Computed values

r²SCAN+D3(BJ) run on dehydroxylated pyrophyllite (Al₂Si₄O₁₁) in P1̄, (001) plane strained biaxially by +2.25% (remark: without LO-TO splitting) finished: highest zone-center phonon frequency = 1092 cm-1
PET-OMat-S (machine-learned potential) run on DyCuP₂ in I4̄m2 (remark: without LO-TO splitting) finished: highest zone-center phonon frequency = 410 cm-1
PBEsol run on CrB-type YGe in Cmcm, +1.6% biaxial strain in the (001) plane, other dimensions held (remark: without LO-TO splitting) finished: highest zone-center phonon frequency = 202 cm-1
SevenNet-l3i5 (machine-learned potential) run on CaNi₄O₈ in R3̄m, (0001) plane strained biaxially by +0.5% (remark: without LO-TO splitting) finished: highest zone-center phonon frequency = 545 cm-1
HSE12s run on D03 Fe₃Al, (001) plane strained biaxially by +2% (remark: doubtful: the cells may be in different spin or electronic states, so their differences needn't come from the stated change; without LO-TO splitting) finished: highest zone-center phonon frequency = 345 cm-1
PET-OMat-S (machine-learned potential) run on Cr4PtGaS8 in F-43m (remark: without LO-TO splitting) finished: highest zone-center phonon frequency = 386 cm-1
r2SCAN run on NiBi2 in C2/m, at 1.5 GPa (remark: without LO-TO splitting) finished: highest zone-center phonon frequency = 215 cm-1
r2SCAN run on LaCuAl₂Ga in I4mm, (001) plane strained biaxially by -3% (remark: without LO-TO splitting) finished: highest zone-center phonon frequency = 301 cm-1
PET-OMat-S (machine-learned potential) run on ScZrRuFe in F-43m, -1.5% biaxial strain in the (001) plane (remark: without LO-TO splitting) finished: highest zone-center phonon frequency = 269 cm-1
PET-MAD-S 1.6 (machine-learned potential) run on 1T-PtTe₂ (remark: without LO-TO splitting) finished: highest zone-center phonon frequency = 161 cm-1
PBEsol run on InGa5P4As2 in P3m1, on the lattice of InAl5P4As2 (remark: without LO-TO splitting) finished: highest zone-center phonon frequency = 368 cm-1
r2SCAN run on Ni3PdIn8 in Pm-3m (remark: without LO-TO splitting) finished: highest zone-center phonon frequency = 190 cm-1
PBEsol run on SnPbGe4S2Te4 in Cm, -1.5% biaxial strain in the (001) plane (remark: without LO-TO splitting) finished: highest zone-center phonon frequency = 208 cm-1
PBEsol run on ZrCuSiAs-type LaZnAsO in P4/nmm (remark: without LO-TO splitting) finished: highest zone-center phonon frequency = 426 cm-1
HSE06 run on Ba₂TlVO₆ in I4/m (remark: doubtful; without LO-TO splitting) finished: highest zone-center phonon frequency = 775 cm-1
PBEsol run on Ac₂O₃ in P3̄m1, P = 16 GPa (remark: without LO-TO splitting) finished: highest zone-center phonon frequency = 450 cm-1
PBEsol run on ordered In₁.₅Al₀.₅P in Ibam (remark: without LO-TO splitting) finished: highest zone-center phonon frequency = 422 cm-1
SevenNet-l3i5 (machine-learned potential) run on Ta₅V in Cmmm, (010) plane strained biaxially by +2.25% (remark: without LO-TO splitting) finished: highest zone-center phonon frequency = 217 cm-1
PET-OMat-S (machine-learned potential) run on Hf₃Cu₂Zn in P4/mmm (remark: without LO-TO splitting) finished: highest zone-center phonon frequency = 168 cm-1
PBEsol run on PbMg₃TeSSe₂ in Cm (remark: without LO-TO splitting) finished: highest zone-center phonon frequency = 322 cm-1
r2SCAN run on AgHg₂AlTe₄ in I4̄2m, P = 3 GPa (remark: without LO-TO splitting) finished: highest zone-center phonon frequency = 320 cm-1
PBEsol run on ordered In₁.₅Al₀.₅NAs in Cm, same cell size and shape as Ga₃AlN₂As₂ (remark: without LO-TO splitting) finished: highest zone-center phonon frequency = 646 cm-1
LDA run on Ag₂WS₄ in I4̄2m, [100] axis strained uniaxially by +3% (remark: without LO-TO splitting) finished: highest zone-center phonon frequency = 450 cm-1
SevenNet-l3i5 (machine-learned potential) run on ordered Ga₀.₈Al₀.₂P₀.₄As₀.₆ in R3m, +3% biaxial strain parallel to (0001), zero out-of-plane strain (remark: without LO-TO splitting) finished: highest zone-center phonon frequency = 355 cm-1